- the gas-phase dissociative electron attachment e⁻ + HfCp(OH)3 → HfCp(OH)2 + OH⁻: PBE0-D3(BJ)//ωB97X-D3(BJ) (remark: not checked against measurements) thermochemical threshold energy at 0 K 3.61 eV
- gas-phase DEA channel Rh(CO)₂(NO) + e⁻ → Rh(CO)₂ + NO⁻: r²SCAN-D4//ωB97X-D3(BJ) (remark: not checked against measurements) thermochemical threshold energy at 0 K 2.03 eV